formula & symmetry & case & functional & remark & calculated band gap E$_{g}$ [eV] & measured \\
\hline
Pb2Ge3SeTe4 & Imm2 & - & DFT-HSE06 & - & 0.74 & - \\
Na$_{2}$Ca$_{2}$AsP & P$\bar{4}$m2 & - & GW (G0W0@PBE) & - & 2.51 & - \\
InAlP$_{2}$ & P3m1 & 2 GPa & DD-r²SCANH & - & 2.29 & Al0.5In0.5P (alloy, F-43m): smallest direct gap 2.61 eV (film, 6e+17 carriers per cm³, p-type cladding layer in laser structure, photoreflectance) \\
NaFeTiS4 & Cm & at 2.5 GPa & HISS & doubtful & 1.40 & - \\
A15 V3Sn & Pm-3n & - & DFT-HSE06 & - & 0.00 & band gap 0 eV (A15, a metal, no gap) \\
BaPt$_{2}$In$_{2}$ & I4/mmm & - & r²SCAN+SOC & - & 0.00 & - \\
Ca$_{2}$Pd$_{3}$Cu & R$\bar{3}$m & in the Ca$_{2}$Pd$_{3}$Ag lattice & DFT-HSE06 & - & 0.00 & - \\
Ni2Sn3 & P63/mmc & - & DFT-HSE06 & - & 0.00 & - \\
Al$_{5}$As$_{2}$Sb$_{3}$ & I$\bar{4}$m2 & (001)-plane biaxial strain: +1% & DFT-PBEsol & - & 0.72 & - \\
TiTa$_{2}$B$_{4}$ & Immm & - & DFT-HSE06 & - & 0.00 & - \\
AgSbSe & Pnma & - & optB86b-vdW & - & 0.00 & - \\
SnSi$_{2}$Ge$_{3}$ & Cm & biaxially strained by +2% in the (001) plane, cell otherwise fixed & DFT-HSE06 & - & 0.65 & - \\